Calculated properties

## FePtNi10 [C2/m]
MACE-MPA-0 (machine-learned potential) results
cell volume per atom: 11 Å3/atom

## Sc4Sb3Se [Cmmm, #65]
HSE06 results
calculated band gap: 0.0 eV

## Mg2GaSbN4 [Pmn21, #31]
GGA-PBEsol results
cell volume per atom: 13 Å3/atom

## RhPtZnGa [Pmmm, #47]
PET-MAD-S 1.6 (machine-learned potential) results
cell volume per atom: 14 Å3/atom